First-principles data

compound  symmetry  case  functional  remark  result
Fe$_3$MnHf$_2$  #166  -  HISS  -  electronic density of states near the Fermi level (within about 0.4 eV) 0.303 states/eV per atom; spin polarization near the Fermi level -6.82 %; max. atomic spin moment m$_s$ 3.296 μB
FeRaLiF$_6$  #149  (11$\bar{2}$0) surface, thickness t = 8.0 Å  DFT-PBEsol  -  electron affinity (EA) 5.35 eV
CoRh$_2$W  -  (100) slab, ~8 Å slab cut parallel to {0001} of the hexagonal parent structure, with Ir occupying the outermost Co sites  DFT (r2SCAN)  -  net magnetic moment μ 0.25 μB per atom
Ti$_3$HfC$_2$As$_2$  #156  (11$\bar{2}$0) surface, thickness t = 4.8 Å  hybrid DFT (HSE06)  -  electronic density of states near the Fermi level (within about 0.2 eV) 0.230 states/eV per atom
CrW$_2$  #139  -  DFT-PBEsol  -  volume per atom 14.3 Å³/atom
PbCaBa  #129  (100) surface, thickness t = 10.5 Å  DFT (r2SCAN)  -  calculated bandgap energy 0.29 eV
TaHfSb$_2$  #4  -  PET-OMat-S (machine-learned potential)  -  enthalpy of formation -0.25 eV/atom
GaInS$_3$  #169  indium-site niobium, 1 out of 6  DFT-PBEsol  -  substitution energy E$_{sub}$ 0.31 eV
Al$_2$In$_3$PAs$_4$  #44  (100) surface, thickness t = 4.1 Å  DFT (LDA)  doubtful: it includes the strain energy of another functional's geometry  surface energy σ 0.64 J/m^2
AgCeSi$_2$  #63  (001) surface, thickness t = 4.1 Å  DFT-PBEsol  -  workfunction 3.86 eV
NiCuAl3  P3m1  Fe substituting for Ni, 16.7% Fe  DFT-PBEsol  -  electronic density of states near the Fermi level (within about 0.4 eV) 0.234 states/eV per atom
PdLaSb$_2$  #129  -  OFR2  -  electronic density of states near the Fermi level (within about 0.2 eV) 0.668 states/eV per atom
Cu2MoSe4  P-42m  -  r²SCAN+rVV10  -  m$_h$* (harmonic average over directions) 1.161 m0
Ag$_5$Pt$_7$  #10  neutral silver antisite on the platinum site (next to 5 Ag and 7 Pt), simulation box of 24 atoms  HSE03  -  electronic density of states near the Fermi level (within about 0.4 eV) 0.564 states/eV per atom
VUC$_2$  #62  (100) surface, thickness t = 5.5 Å  DFT-PBEsol  -  calculated bandgap energy 0.00 eV
A15 AuTa$_3$  #223  gold-site lutetium, 1 out of 8  DFT (r2SCAN)  -  substitution energy E$_{sub}$ 1.38 eV
Pd$_2$Y$_3$Si$_3$  #11  neutral palladium vacancy, relative to the pure elements, supercell of 32 atoms  SOGGA11  doubtful: it includes the strain energy of another functional's geometry  E$_f$ 2.16 eV
Hg$_4$Mg$_3$CaAs$_4$  #1  -  DFT-PBEsol  -  mean Mg–neighbor distance (9 nearest neighbors) 3.135 angstrom
Cu$_2$Pd$_5$Ti  #139  -  EAM (force field)  -  stiffness matrix element C44 67.68 GPa; Poisson's ratio (Voigt–Reuss–Hill average) 0.386; v$_L$ (polycrystal) 4.405 km/s; polycrystalline shear wave velocity 1.899 km/s; elastic Debye temperature θ$_D$ 261.3 K
ZnCa$_2$Si$_2$O$_7$  #113  zinc-site bismuth, 1 out of 4  OFR2  -  total spin magnetic moment of the cell 1 μB; max. atomic spin moment m$_s$ 0.341 μB
Ga8As3Sb5  Amm2  neutral Ga-on-As antisite (site 2 of 2), 32-atom cell  hybrid DFT (HSE06)  -  calculated max. energy gap near E$_F$ 0.499 eV; calculated electronic gap between occupied and empty levels 0.000 eV
Hf3P  I-4  -  hybrid DFT (HSE06)  -  electronic density of states near the Fermi level (within about 0.4 eV) 0.438 states/eV per atom
InNiMg  #62  (100) surface, thickness t = 8.5 Å  hybrid DFT (HSE06)  -  calculated bandgap energy 0.00 eV
Nb$_5$Ba$_2$O$_9$  #123  -  HISS  -  electronic density of states near the Fermi level (within about 0.4 eV) 0.110 states/eV per atom
ilmenite TiNiO$_3$  -  titanium-site molybdenum, 1 out of 8  DFT-PBEsol  not the ground state  substitution energy E$_{sub}$ 3.52 eV
In$_3$Ca  #194  calcium-site scandium, 1 out of 6  hybrid DFT (HSE06)  -  electronic density of states near the Fermi level (within about 0.4 eV) 0.429 states/eV per atom
Ti$_3$Zr$_3$GeSi$_2$  #157  neutral titanium vacancy, relative to the pure elements, supercell of 27 atoms  DFT-PBEsol  -  E$_f$ 2.91 eV
LuH$_2$O$_2$Cl  #62  oxygen-site nitrogen (site 2 of 2), N doping level: 6.25%  B1WC  -  calculated max. energy gap near E$_F$ 3.035 eV; calculated electronic gap between occupied and empty levels 2.655 eV; total spin magnetic moment of the cell 1 μB; max. atomic spin moment m$_s$ 0.520 μB
FeGe  Pm-3m  -  DFT (r2SCAN)  doubtful  electronic density of states near the Fermi level (within about 0.4 eV) 0.437 states/eV per atom; Poisson's ratio (Voigt–Reuss–Hill average) 0.390; v$_L$ (polycrystal) 5.488 km/s
Pd$_2$SrGe$_2$  #139  -  PET-OMat-S (machine-learned potential)  -  volume per atom 20.5 Å³/atom
Ni$_4$NbTaZr$_2$Ge$_8$  #107  -  optB88-vdW  -  electronic density of states near the Fermi level (within about 0.4 eV) 0.625 states/eV per atom
Zn$_4$RbP$_3$  #166  phosphorus-site tellurium (4-fold site), 1 out of 12  hybrid DFT (HSE06)  -  substitution energy E$_{sub}$ 0.34 eV